First-principles data

According to r2SCAN, Al₃Pd₅ in Pbam has a temperature coefficient of resistance (TCR) at 300 K of 0.36 % per K, an electrical resistivity at 77 K of 3.8 μΩ cm, a lowest 8 nm nanowire resistivity among the three axes at 300 K of 37 μΩ cm, a current-weighted MFP at 300 K of 8.5 nm, a Drude relaxation time at 300 K of 15 fs and an electronic thermal conductivity κe at 300 K estimated using the Wiedemann-Franz law of 33 W/m·K. According to r2SCAN+rVV10, AlK₃Cs₆Sb₄ in P6₃/mmc has a 298 K rms displacement ⟨u_c²⟩^(1/2) of cesium atoms of 0.180 Å, a Cs RMS displacement ⊥ c at 298 K of 0.172 Å, a 298 K rms displacement ⟨u_c²⟩^(1/2) of potassium atoms of 0.165 Å, a K RMS displacement ⊥ c at 298 K of 0.172 Å, a 298 K rms displacement ⟨u_c²⟩^(1/2) of aluminum atoms of 0.128 Å and an Al RMS displacement ⊥ c at 298 K of 0.130 Å. According to r2SCAN, PdP₂O₇ in P2₁/c (at 600 K) has a frequency at 50% cumulative lattice thermal conductivity for 100 nm grains of 66 cm^-1 and a frequency at 90% cumulative lattice thermal conductivity for 100 nm grains of 239 cm^-1. At the r2SCAN+SOC level, Sn₂Bi₂Se₅ in P3̄m1 (remark: The undoped crystal's own electrons and holes change the coefficient by 10 μV/K or more up to 10¹⁹ per cm³ at 300 K, up to 10²⁰ at 600 K and up to 10²⁰ at 900 K, and the second set's often at heavier doping and lower temperature too. Those values hang on the gap, and on giving electrons and holes the same relaxation time. r2SCAN usually makes a gap too narrow. HSE06 gives these bands a gap of 0.14 eV) shows an undoped conductivity σ along lattice vector a divided by scattering time τ at 300 K of 0.84 ×10¹⁸ per Ω m s, an undoped conductivity σ along lattice vector a divided by scattering time τ at 600 K of 3.4 ×10¹⁸ per Ω m s, an undoped conductivity σ along lattice vector a divided by scattering time τ at 900 K of 7.5 ×10¹⁸ per Ω m s, a σcc/τ at zero doping and T = 300 K of 0.86 ×10¹⁸ per Ω m s, a σcc/τ at zero doping and T = 600 K of 2.5 ×10¹⁸ per Ω m s and a σcc/τ at zero doping and T = 900 K of 4.1 ×10¹⁸ per Ω m s. According to r2SCAN, La3PdO6 in R-3 (at 300 K) has a κph ∥ a of 5.6 W/m·K, a κL along b of 5.6 W/m·K and a κL along c of 4.2 W/m·K. According to r2SCAN+rVV10, stannite-type CdCu₂SiTe₄ has a 298 K rms displacement ⟨u_c²⟩^(1/2) of tellurium atoms of 0.107 Å and a Te RMS displacement ⊥ c at 298 K of 0.107 Å. According to r2SCAN, HfY₂S₅ in Pnma has an rms atomic displacement of yttrium per Cartesian direction at 298 K of 0.081 Å, an rms atomic displacement of hafnium per Cartesian direction at 298 K of 0.072 Å and an rms atomic displacement of sulfur per Cartesian direction at 298 K of 0.080 Å. According to r2SCAN and HSE06, RuSrF₆ in P1̄ has a highest LO frequency of the IR-active modes of 684 cm^-1.